Simulation summary

Calculations on a regular Si atom (as a self-trapping site) near the interface of amorphous HfO2 on amorphous SiO2 (2.9 Å into the amorphous SiO2 from interface 1, at a site bonded to 4 O, Fermi level at the VBM of amorphous HfO2) with HISS (remark: one site in one model; a nearby site is lower; not converged with the cell's size; not checked against measurements) yield an E_form in charge state q = -2, referenced to the as-built neutral configuration of 13.55 eV.
Calculations on a regular N atom (as a self-trapping site) near the interface of SiO2 on Si3N4 (6.2 Å into the amorphous Si3N4 from interface 2, at a site bonded to 3 Si, Fermi level at the VBM of amorphous Si3N4) with HISS (remark: one site in one model; not checked against measurements) yield an E_form in charge state q = 0, referenced to the as-built neutral configuration of 0.00 eV.